Within HSE06, a (100) slab of SrPtAuAl5 [Imm2] (10.3 Å thick film) is found to have a density of states within about 0.2 eV of the Fermi energy of 0.318 states/eV per atom.

Within AM05, Nb at the W position in ZnWF6 [R-3] (substitution level 1/4) (remark: doubtful: it includes the strain energy of another functional's geometry) is found to have a substitution energy of -3.93 eV.

Ta at the W position (site 2 of 3) in W3MoSe3Te5 [Cm] (substitution level 1/6) was studied in OFR2 (remark: doubtful: the moment doesn't fit the electron count, so bands are partly filled on this k-mesh), where its total spin magnetic moment of the cell equals 0.740 Bohr magnetons and its highest spin moment of any atom equals 0.153 Bohr magnetons.

Cd at the Zn position in zinc-blende ZnO (substitution level 1/16) was studied in r2SCAN, where its substitution energy equals 1.10 eV.

Within PBEsol+DMFT, a (101) slab of Zr5RuFe4 [P4/mmm] (6.2 Å thick film) is found to have a maximum long-time d-shell magnetic moment in the paramagnetic phase of 2.383 Bohr magnetons and a maximum equal-time d-shell moment of 2.633 Bohr magnetons.

A (110) slab of HgGeSb2 [I-42d] (4.5 Å thick film) was studied in HSE06, where its ionisation energy equals 5.13 eV.

Au2Zn3 [Fdd2] was studied in r2SCAN, where its unit-cell parameter a equals 9.297 Å, its cell parameter along the b axis equals 13.21 Å, its length of lattice vector c equals 5.007 Å, its mass per unit volume equals 12.75 g/cm3, its ⟨dNN⟩ equals 2.648 Å and its min. internuclear distance equals 2.635 Å.

Within r2SCAN+SOC, neutral N in an interstitial position in TiMoAl6 [P4/mmm] (32-atom supercell, referenced to the pure elements) is found to have a ΔEf of -0.21 eV.